First-principles data

Task: estimate the r2SCAN result for tetragonal BaSr₂GaO₄F (space group I4/mcm, tetragonal).
Answer: root-mean-square displacement of Ba along one axis at 0 K 0.037 Å, root-mean-square displacement of Sr along one axis at 0 K 0.038 Å, root-mean-square displacement of Ga along one axis at 0 K 0.036 Å, root-mean-square displacement of O along one axis at 0 K 0.062 Å and root-mean-square displacement of F along one axis at 0 K 0.063 Å

Task: estimate the r2SCAN result for Pt2SeS (space group P-4m2).
Answer: root-mean-square displacement of Pt along one axis at 0 K 0.030 Å, root-mean-square displacement of Se along one axis at 0 K 0.035 Å and root-mean-square displacement of S along one axis at 0 K 0.042 Å

Q: What does r2SCAN give for hexagonal Eu₂PdSi₃ (space group P6/mmm, hexagonal)?
A: The root-mean-square displacement of Eu along one axis at 0 K is 0.036 Å, the root-mean-square displacement of Pd along one axis at 0 K is 0.038 Å and the root-mean-square displacement of Si along one axis at 0 K is 0.052 Å.

Q: What does r2SCAN give for thoreaulite (SnTa₂O₆)?
A: The root-mean-square displacement of Sn along one axis at 0 K is 0.039 Å, the root-mean-square displacement of Ta along one axis at 0 K is 0.027 Å and the root-mean-square displacement of O along one axis at 0 K is 0.056 Å.

Q: What does r2SCAN give for tetragonal YRu₄Sn₆ (space group I4̄2m, tetragonal)?
A: The root-mean-square displacement of Y along one axis at 0 K is 0.048 Å, the root-mean-square displacement of Ru along one axis at 0 K is 0.034 Å and the root-mean-square displacement of Sn along one axis at 0 K is 0.036 Å.

Q: What does r2SCAN give for Ag3Sn2Ge3P6 (space group I-43m)?
A: The root-mean-square displacement of Ag along one axis at 0 K is 0.047 Å, the root-mean-square displacement of Sn along one axis at 0 K is 0.039 Å, the root-mean-square displacement of Ge along one axis at 0 K is 0.040 Å and the root-mean-square displacement of P along one axis at 0 K is 0.048 Å.

Q: What does r2SCAN give for tetragonal SnGeMoO₆ (space group P4₂nm, tetragonal)?
A: The root-mean-square displacement of Sn along one axis at 0 K is 0.029 Å, the root-mean-square displacement of Ge along one axis at 0 K is 0.033 Å, the root-mean-square displacement of Mo along one axis at 0 K is 0.030 Å and the root-mean-square displacement of O along one axis at 0 K is 0.052 Å.

Q: What does r2SCAN+U give for monoclinic NaGe₂VO₆ (space group C2/c, monoclinic)?
A: The root-mean-square displacement of Na along one axis at 0 K is 0.065 Å, the root-mean-square displacement of Ge along one axis at 0 K is 0.035 Å, the root-mean-square displacement of V along one axis at 0 K is 0.038 Å and the root-mean-square displacement of O along one axis at 0 K is 0.057 Å.

Q: What does r2SCAN give for monoclinic BaCu(TeO₃)₂ (space group C2/c, monoclinic)?
A: The root-mean-square displacement of Ba along one axis at 0 K is 0.042 Å, the root-mean-square displacement of Cu along one axis at 0 K is 0.045 Å, the root-mean-square displacement of Te along one axis at 0 K is 0.039 Å and the root-mean-square displacement of O along one axis at 0 K is 0.067 Å.

Q: What does r2SCAN give for orthorhombic YWN₃ (space group Cmcm, orthorhombic)?
A: The root-mean-square displacement of Y along one axis at 0 K is 0.035 Å, the root-mean-square displacement of W along one axis at 0 K is 0.027 Å and the root-mean-square displacement of N along one axis at 0 K is 0.054 Å.

Q: What does r2SCAN+rVV10 give for cubic Pr₃Au₃Bi₄ (space group I4̄3d, cubic)?
A: The root-mean-square displacement of Pr along one axis at 0 K is 0.037 Å, the root-mean-square displacement of Au along one axis at 0 K is 0.036 Å and the root-mean-square displacement of Bi along one axis at 0 K is 0.033 Å.

Task: estimate the r2SCAN+rVV10 result for tetragonal Sr₅Bi₃F (space group I4/mcm, tetragonal).
Answer: root-mean-square displacement of Sr along one axis at 0 K 0.048 Å, root-mean-square displacement of Bi along one axis at 0 K 0.037 Å and root-mean-square displacement of F along one axis at 0 K 0.065 Å

Task: estimate the r2SCAN+rVV10 result for YTe3 (space group Cmcm).
Answer: root-mean-square displacement of Y along one axis at 0 K 0.042 Å and root-mean-square displacement of Te along one axis at 0 K 0.039 Å

Task: estimate the r2SCAN result for monoclinic Y₃ScS₆ (space group P2₁/m, monoclinic).
Answer: root-mean-square displacement of Y along one axis at 0 K 0.040 Å, root-mean-square displacement of Sc along one axis at 0 K 0.047 Å and root-mean-square displacement of S along one axis at 0 K 0.051 Å

Q: What does r2SCAN give for tetragonal MnCo₄Al₅ (space group P4/mmm, tetragonal)?
A: The root-mean-square displacement of Mn along one axis at 0 K is 0.040 Å, the root-mean-square displacement of Co along one axis at 0 K is 0.037 Å and the root-mean-square displacement of Al along one axis at 0 K is 0.046 Å.

Q: What does r2SCAN give for cubic USi₃ (space group Pm3̄m, cubic)?
A: The root-mean-square displacement of U along one axis at 0 K is 0.026 Å and the root-mean-square displacement of Si along one axis at 0 K is 0.052 Å.